hydroxylated monoclinic HfO2(001), with 7.6 bridging OH per nm², band of the bend of OH bonded to two Hf and Mo (the lower in wavenumber of 2 such; one mode per cell) at the reacting site after the step O-H* + MoO2Cl2 → O-MoO2Cl* + HCl, 1.1 nm² cell
functional: r²SCAN+rVV10
remark: such values missed their lab check in r2SCAN+rVV10; the product may have lower forms; less sure, as it couples to atoms that were held
harmonic vibrational frequency: 601 cm⁻¹

gaseous VI4, name: vanadium tetraiodide
functional: G0W0@ωB97X-D3(BJ)//ωB97X-D3(BJ)
remark: not checked against measurements
electron binding energy of occupied level 7, numbered downward from the highest with degenerate levels taken together: 11.1 eV
electron binding energy of occupied level 8, numbered downward from the highest with degenerate levels taken together: 11.2 eV
electron binding energy of occupied level 9, numbered downward from the highest with degenerate levels taken together: 11.3 eV
electron binding energy of occupied level 10, numbered downward from the highest with degenerate levels taken together: 11.4 eV
electron binding energy of occupied level 11, numbered downward from the highest with degenerate levels taken together: 12.2 eV
electron binding energy of occupied level 12, numbered downward from the highest with degenerate levels taken together: 21.1 eV

amorphous InGaZnO_x (In/Ga/Zn molar ratio 3/1/1), In atom (bonded to 6 O at 2.08 to 2.32 Å) (the 3rd highest in coupling of 3 such), defect-free, quenched sample 5
functional: LAK on r²SCAN geometries
remark: such values missed their lab check, which had only other elements; a learned potential made the glass
¹¹⁵In NQCC (C_Q): -267 MHz

AB-type thermal ALD of Rh on Rh(100) (A = CpRh(CO)2, B = H2O), doses: 10 Pa for 2 s then 100 Pa for 10 s, with 5 s purges
functional: a mean-field microkinetic model on optB88-vdW//rev-vdW-DF2 (worse than guessing on published processes)
remark: this model missed its lab check; the precursor already loosens a ligand as it lands; the model has no sink for the precursor's carbon, so any that stays limits growth; saturation is unsure, as dense layers rebuild the surface; no growth of Rh; that may be false, as this functional puts deposition too far uphill
net areal density of Rh atoms added per cycle at 200 °C: 0.044 atoms/nm²

CH2CHCHC on the (100) surface of iridium
functional: rev-vdW-DF2
net adsorbate charge (Bader partitioning of the electron density): -0.44 e
work-function difference between the surface with and without the adsorbate, one adsorbate per 1.19 nm²: -0.59 eV
upper end of the adsorbate's harmonic vibrational spectrum: 3021 cm⁻¹

indium zinc oxide (amorphous, 1 In per 5 Zn), O atom (neighbours Zn at 1.99 Å (which has 5 O), Zn at 2.00 Å (4 O), Zn at 2.01 Å (4 O), Zn at 2.03 Å (4 O)), defect-free, quenched sample 3, 1 eV broadening, energy scale calibrated to ZnO's measured peak
functional: LAK with a full core hole on r²SCAN geometries
remark: not checked against measurements; a learned potential made the glass
X-ray absorption cross-section σ at O K-edge peak 1 of 3: 1.04 Mb
oxygen K-edge photoabsorption cross section at peak 2 of 3: 0.40 Mb
O K-edge XAS peak height (absolute cross section, 3rd of 3 peaks): 0.41 Mb

decomposition of *Ru(CO)4 to *Ru(CO)3 and *CO on NH-modified Ru(0001) (NH coverage 7.9 nm⁻²), 1.02 nm² cell
functional: RPBE//rev-vdW-DF2
remark: the layer rearranges into a higher form than its reference, and a lower one may exist; the clean surface's value is doubtful; the top lies below the separated reactants or products
ΔE_TS relative to the clean surface (gas-phase reference for both): 1.15 eV

clean (110) surface of InP, C atom (bonded to H, N and C; one of 2 alike) of intact adsorbed pyridine, coverage 0.68 per nm²
functional: r²SCAN on r²SCAN+rVV10 geometries
Bader charge on C in the ground state: 0.60 e